When tin diffusion by exchange with a vacancy in cobalt disilicide (CoSi2) in No. 225 (at a Si lattice site with a paired Si vacancy, rich limits bounded by the pure elements or by spontaneously forming vacancies, no competing compounds included) is calculated with optB86b-vdW on r2SCAN geometries (remark: the same calculation in r2SCAN missed its lab check; a structure wasn't relaxed in its final electronic state; diffusion in real samples may be far faster), the Q with thermal equilibrium vacancies (Co-rich limit) is 2.64 eV and the Q with thermal equilibrium vacancies (Si-rich limit) is 3.31 eV.
We ran PBEsol on r2SCAN geometries on aluminum diffusion by exchange with a vacancy in molybdenum monophosphide (MoP) in No. 187 (at a P lattice site with a paired P vacancy, rich limits bounded by the pure elements or by spontaneously forming vacancies, no competing compounds included) (remark: the same calculation in r2SCAN missed its lab check; diffusion in real samples may be far faster) and found that its Q with thermal equilibrium vacancies (Mo-rich limit) is 3.62 eV and its Q with thermal equilibrium vacancies (P-rich limit) is 5.14 eV.
When silver diffusion by exchange with a vacancy in copper dialuminide (CuAl2) in No. 140 (at an Al lattice site with a paired Al vacancy, rich limits bounded by the pure elements or by spontaneously forming vacancies, no competing compounds included) is calculated with RPBE on r2SCAN geometries (remark: the same calculation in r2SCAN missed its lab check; diffusion in real samples may be far faster), the Q with thermal equilibrium vacancies (Cu-rich limit) is 1.44 eV and the Q with thermal equilibrium vacancies (Al-rich limit) is 1.66 eV.
When copper diffusion by exchange with a vacancy in molybdenum (Mo) in No. 229 (occupying the Mo lattice site, associated with a missing Mo atom) is calculated with PBEsol on r2SCAN geometries (remark: the same calculation in r2SCAN missed its lab check on differences between solutes), the activation energy of diffusion with equilibrium vacancies is 4.00 eV and the Q at fixed vacancy concentration is 1.02 eV.